First-principles data

| crystal | symmetry | system | method | remark | result |
|---|---|---|---|---|---|
| Cs3Ca2Cl7 | I4/mmm, no. 139 | - | GGA-PBEsol | doubtful | hole mass (harmonic mean over directions) 2.284 m_e |
| PdCuAuAl | F-43m, no. 216 | P = 5 GPa | r²SCAN | - | density of states within about 0.2 eV of the Fermi level 0.293 states/eV per atom; mean Fermi velocity 11.84 10⁵ m/s |
| LiVF4 | I4_1md, no. 109 | (100) biaxial strain, ε = +3.6% | SevenNet-l3i5 (machine-learned potential) | - | energy relative to the unstrained cell 11.03 meV/atom; mean in-plane stress, positive in tension 3.915 GPa |
| AgAuRe2O8 | I-4, no. 82 | - | PW91 | - | electron effective mass 0.81 m_e |